DFT results

PET-OMat-S (machine-learned potential) run on AlCr₄(110) surface (I4/m, tetragonal), 13.6 Å film finished: E_surf = 3.28 J m⁻²
HSE06 hybrid DFT run on CoAuO₂ (P6₃/mmc, hexagonal), lead atom occupying a cobalt lattice site, 12.5% Pb (remark: doubtful: the cell isn't fully relaxed) finished: calculated widest band gap in the vicinity of the Fermi level = 1.109 eV, calculated energy gap between occupied and unoccupied states = 0.000 eV